Simulation summary

Within DD-PBE0 on HSE06 geometries, the O–N complex (O_As–N_As) in zinc-blende gallium monoarsenide (charge 0, spin 1/2, about Cs symmetry, nucleus: As with 4 Ga at 2.45 to 2.48 Å, 5.65 Å from the atom with the most spin) (remark: this charge is never the stable one) is found to have a CQ(⁷⁵As) of 17.9 MHz and an atomic spin population (Voronoi partitioning) of 0.017 electrons.